DFT results

When Be/Si co-doped zinc-blende GaN (25% Be and 25% Si, as fractions of cation sites) (zero stress, one Ga24Be12Si12N48 special quasirandom structure (SQS)) is calculated with r2SCAN+rVV10, the effective coordination number of gallium is 3.9, the mean interatomic distance from Ga to its bonded neighbors is 1.925 Å, the effective coordination number of silicon is 3.9, the mean interatomic distance from Si to its bonded neighbors is 1.758 Å, the effective coordination number of beryllium is 3.7 and the mean interatomic distance from Be to its bonded neighbors is 1.775 Å.
When layered hexagonal GaN co-doped with 25 cat% Be and 25 cat% Sn, held flat (zero stress, one Ga24Be12Sn12N48 special quasirandom structure (SQS)) is calculated with r2SCAN+rVV10, the effective coordination number of gallium is 3.5, the mean interatomic distance from Ga to its bonded neighbors is 1.929 Å, the effective coordination number of beryllium is 3.0, the mean interatomic distance from Be to its bonded neighbors is 1.716 Å, the effective coordination number of tin is 4.2 and the mean interatomic distance from Sn to its bonded neighbors is 2.078 Å.
We ran r2SCAN+rVV10 on zinc blende GaN with Mg on 25% of the cation sites and Ge on 25% of the cation sites (stress-free, one quasi-random Ga24Mg12Ge12N48 cell) and found that its effective coordination number of gallium is 3.9, its mean interatomic distance from Ga to its bonded neighbors is 1.945 Å, its effective coordination number of germanium is 3.9, its mean interatomic distance from Ge to its bonded neighbors is 1.877 Å, its effective coordination number of magnesium is 3.9 and its mean interatomic distance from Mg to its bonded neighbors is 2.035 Å.
When layered hexagonal GaN alloyed with In (16.7% of the cation sublattice), flat layers imposed (epitaxially strained to the (0001) plane of the wurtzite phase at -1% biaxial strain, single Ga40In8N48 SQS) is calculated with r2SCAN+rVV10, the effective coordination number of gallium is 3.1, the mean interatomic distance from Ga to its bonded neighbors is 1.837 Å, the effective coordination number of indium is 3.5, the mean interatomic distance from In to its bonded neighbors is 2.056 Å, the effective coordination number of nitrogen is 3.0 and the mean interatomic distance from N to its bonded neighbors is 1.854 Å.
When layered hexagonal GaN co-doped with 8.33 cat% Be and 8.33 cat% Si, held flat (zero stress, one Ga40Be4Si4N48 special quasirandom structure (SQS)) is calculated with r2SCAN+rVV10, the effective coordination number of gallium is 3.5, the mean interatomic distance from Ga to its bonded neighbors is 1.928 Å, the effective coordination number of beryllium is 3.0, the mean interatomic distance from Be to its bonded neighbors is 1.718 Å, the effective coordination number of silicon is 3.7 and the mean interatomic distance from Si to its bonded neighbors is 1.792 Å.
When rock salt-type GaN:Zn,Sn (4.17% Zn, 4.17% Sn, relative to all cations) (zero stress, one Ga44Zn2Sn2N48 special quasirandom structure (SQS)) is calculated with r2SCAN+rVV10, the effective coordination number of gallium is 6.0, the mean interatomic distance from Ga to its bonded neighbors is 2.109 Å, the effective coordination number of tin is 6.0, the mean interatomic distance from Sn to its bonded neighbors is 2.150 Å, the effective coordination number of zinc is 6.0 and the mean interatomic distance from Zn to its bonded neighbors is 2.196 Å.